Simulation summary

Formula & System & Theory & Remark & Result \\
\hline
α-Al2O3(0001) (hydroxylated, bridging OH: 15.3 nm⁻²) & band of the O-H stretch of hydrogen-bonded OH bonded to two Al (one mode per cell) at the reacting site before the step O-MoF5* + H2O → O-MoF4(OH)* + HF (earlier: MoF6 binds at O-H and loses F as HF), cell area 1.4 nm² & PBEsol & not checked against measurements; rough, from few k-points & infrared band strength per cell, summed over the two in-plane axes 76 km/mol \\
Si2N2O (amorphous surface, NH2: 1.7 nm⁻², OH: 3.4 nm⁻², NH: 3.4 nm⁻²) & band of the antisymmetric N-H stretch of NH2 bonded to Si (2 modes per cell), cell area 1.2 nm² & r2SCAN+rVV10 & not checked against measurements; one small patch, and a learned potential made the glass & infrared intensity per cell for polarization perpendicular to the surface 4.8 km/mol \\
amorphous SiO2 with 4.1 OH per nm² & band of the bend of OH bonded to Si (the highest in wavenumber of 3 such; one mode per cell) at the reacting site after the step O-H* + SiMe3Cl → O-SiMe3* + HCl, 1.5 nm² cell & PBEsol & not checked against measurements; one small patch, and a learned potential made the glass; the product may have lower forms; rough, from few k-points & infrared band strength per cell, summed over the two in-plane axes 46 km/mol \\
hydroxylated monoclinic HfO2(-111), with 2.3 terminal OH and 2.3 bridging OH per nm² & band of the Hf-Cl stretch of Cl bonded to Hf (mixed with the skeletal bend at Hf bonded to three Cl and three O; skeletal bend at Hf bonded to Cl and six O; one mode per cell) at the reacting site before the step O-H* + O-HfCl3* → (O)2HfCl2* + HCl (earlier: HfCl4 binds at O-H and loses Cl as HCl), 1.3 nm² cell & r2SCAN+rVV10 & not checked against measurements; less sure, as it couples to atoms that were held & infrared intensity per cell for polarization perpendicular to the surface 19 km/mol \\
otherwise H-covered Si0.25Ge0.75(001)-2×1 & band of the antisymmetric Ge-H stretch of GeH3 bonded to Si (4 modes per cell) at the reacting site after the step Ge2H6(g) → GeH3* + GeH3* (at the two atoms of one dimer (bare Si and bare Si)), 2.5 nm² cell & PBEsol & not checked against measurements; the product may have lower forms & infrared intensity per cell for polarization perpendicular to the surface 21 km/mol \\
Si(111), with one H on each top Si atom & band of the rock of CH3 bonded to C (mixed with the C-C stretch of CH3 bonded to C; rock of CH3 bonded to N; the lower in wavenumber of 2 such; 3 modes per cell) at the reacting site after the step Si-H* + Hf(NEtMe)4 → Si-Hf(NEtMe)3* + HNEtMe, 1.2 nm² cell & r2SCAN+rVV10 & not checked against measurements; this method's intensities are noisy on Si and Ge, and weak ones by twofold or more; the product may have lower forms & infrared intensity per cell for polarization perpendicular to the surface 4.1 km/mol \\
otherwise H-covered Ge(001)-2×1, with its top layer of Si & band of the Si-H stretch of SiH bonded to two Ge (one mode per cell) at the reacting site after the step Cl* + H* → HCl(g) (with both atoms from the first of two neighbouring top atoms that aren't dimerised (SiH-Cl and SiH-H); each site atom also has an outer H), cell area 2.6 nm² & r2SCAN+rVV10 & not checked against measurements; this method's intensities are noisy on Si and Ge, and weak ones by twofold or more; the product may have lower forms & infrared intensity per cell for polarization perpendicular to the surface 20 km/mol \\
β-Si3N4(0001) with 6.0 NH2 and 6.0 NH per nm² & band of the N-H stretch of weakly hydrogen-bonded NH bonded to two Si (mixed with the antisymmetric N-H stretch of NH2 bonded to Hf and Si; one mode per cell) at the reacting site after the step N-H* + Hf(NMe2)4 → N-Hf(NMe2)3* + HNMe2, 1.5 nm² cell & r2SCAN+rVV10 & not checked against measurements; the product may have lower forms & infrared intensity per cell for polarization perpendicular to the surface 2.7 km/mol \\